{"formula": "tetragonal Ti-Au-Zn compound TiAu2Zn", "sg": "P4/mmm, tetragonal", "xc": "PBEsol", "lowest optical-branch frequency at the BZ center (negative for an imaginary mode) [1/cm]": 71.95, "ab-plane electron-phonon resistivity at 300 K [μΩ cm]": 16.24, "300 K lattice-scattering resistivity along c [μΩ cm]": 20.92, "electron-phonon interaction constant lambda": 0.532, "conduction-electron mean free path at 300 K [nm]": 5.519}